Crystal  Space group  Case  Method  Remark  Result
Hf2Sn2SeS7  P1  +1.5% biaxial strain in the (001) plane, other dimensions held  PET-MAD-S 1.6 (machine-learned potential)  -  energy relative to the unstrained structure 5.421 meV per atom; avg. in-plane stress (+ = tension) 2.695 GPa
trigonal InAl2Sb3  P3m1, #156  uniaxial strain ε = +1.5% along [1-100]  DFT (PBE)  -  avg. transverse strain ε_T -0.365 %
tetragonal BaMn2As2  I4/mmm, #139  under biaxial strain of +1% in the (110) plane  DFT (PBEsol)  -  average volume per atom 21.2 Å³/atom
orthorhombic Ta4RuAl11  C222, #21  -  DFT-LDA  -  average volume per atom 15.2 Å³/atom
hexagonal MnNiAl  P6_3/mmc, #194  under uniaxial strain of +2% in the [1-100] direction, other dimensions fixed  revPBE  -  magnetic moment 1.10 μB per atom
trigonal HfRuN2  P-3m1, #164  -  PET-OMat-S (machine-learned potential)  -  lowest zone-centre optic mode frequency (negative when imaginary) -364.3 cm^-1
NaCrO2  C2/m  +3% uniaxial strain along [001], other dimensions held  r2SCAN meta-GGA  -  hole effective mass m_h* harmonically averaged over directions 2.555 m₀; largest atomic spin magnetic moment 2.823 μ_B
LaPt5  P6/mmm  -  PW91  doubtful  electronic DOS in a window of about ±0.2 eV centered on the Fermi energy 0.623 states/eV per atom
tetragonal IrRhAl2  P4/mmm, #123  under biaxial strain of +1% in the (001) plane  DFT (PBEsol)  -  lowest zone-centre optic mode frequency (negative when imaginary) 122.7 cm^-1
Tl2FBr  P4/mmm  -  SevenNet-0 (machine-learned potential)  -  elastic tensor component C44 3.18 GPa
hexagonal CrSi  P6_3/mmc, #194  opposite spins on successive (0001) layers  DFT (PBE)  -  magnetic moment 0.00 μB per atom
orthorhombic Ni3Ag3GaBi  Pmm2, #25  at a pressure of 2.5 GPa  TPSS  -  electronic DOS in a window of about ±0.2 eV centered on the Fermi energy 0.532 states/eV per atom
trigonal La2YTiO6  P3m1, #156  -  DFT (PBE)  -  electronic DOS in a window of about ±0.2 eV centered on the Fermi energy 0.220 states/eV per atom; spin polarization near the Fermi level 99.99 %; largest atomic spin magnetic moment 0.844 μ_B
NbWReS6  -  two-dimensional (2D) nanosheet, uniaxially strained in-plane by -1%, normal to a shortest lattice vector  DFT-LDA  -  calculated band gap 1.26 eV
trigonal HfTiVN3  P3m1, #156  under biaxial strain of -1.6% in the (10-10) plane  r2SCAN meta-GGA  -  calculated band gap 0.00 eV
hexagonal Ge2Bi2Te5  P-3m1  -1.5% biaxial strain in the (0001) plane  revTPSS  -  calculated band gap 0.74 eV
monoclinic TiRu3O8  C2/m, #12  -  optB88-vdW  -  electronic DOS in a window of about ±0.4 eV centered on the Fermi energy 0.715 states/eV per atom
Sc3NSe3  P-62m  +1.5% uniaxial strain along [11-20]  DFT (PBEsol)  -  calculated band gap 0.00 eV
orthorhombic ordered Hf0.5Ti0.5N  Pmmn, #59  under biaxial strain of -1% in the (001) plane  PET-MAD-S 1.6 (machine-learned potential)  -  lowest zone-centre optic mode frequency (negative when imaginary) 112.3 cm^-1
trigonal In2AlN2As  P3m1, #156  -  SevenNet-0 (machine-learned potential)  -  average volume per atom 17.2 Å³/atom
orthorhombic WPt  Pmma, #51  -  DFT (PBE)  -  compression modulus 300 GPa
CuO  P42/mnm  -  PET-OMAD-S (machine-learned potential)  -  lowest zone-centre optic mode frequency (negative when imaginary) 35.38 cm^-1
W2SSe3  P3m1  -1% uniaxial strain along [1-100]  r2SCAN meta-GGA  -  calculated band gap 0.93 eV
cubic BaSrZrSnO6  F-43m, #216  under uniaxial strain of +3% in the [001] direction, other dimensions fixed  DFT (PBEsol)  -  uniaxial stress (+ tensile, − compressive) 7.889 GPa
SnPt2S2Te3Se  -  two-dimensional (2D) nanosheet, uniaxial Δa/a_0 = +2.4%, with a the shortest lattice vector  vdW-DF-cx  doubtful  conduction-band effective mass 1.03 m₀
hexagonal WPCl  P-6m2, #187  -  r2SCAN meta-GGA  -  electronic DOS in a window of about ±0.2 eV centered on the Fermi energy 0.606 states/eV per atom
SnVH3  Cmcm  -  DFT (PBE)  -  heat of formation 0.26 eV atom⁻¹
hexagonal ordered ZnSe0.5Te0.5  P-6m2, #187  -  DFT (PBE)  -  average volume per atom 21.9 Å³/atom
rhombohedral Al2CS  R3m, #160  under uniaxial strain of +1% in the [1-100] direction, other dimensions fixed  HSE06@PBE  -  calculated band gap 1.79 eV
monoclinic ordered ZrS0.5Se0.25Te1.25  Pm, #6  -  HSE06 hybrid DFT  doubtful: the step to a band edge, which was taken from another method's bands, may not hold here  calculated band gap 0.44 eV
orthorhombic RuCu2Al6  Cmcm, #63  -  DFT (PBEsol)  -  average volume per atom 16.1 Å³/atom
trigonal Hf3Mo2CrN6  P3m1, #156  -  DFT (PBEsol)  not the ground state  average volume per atom 10.5 Å³/atom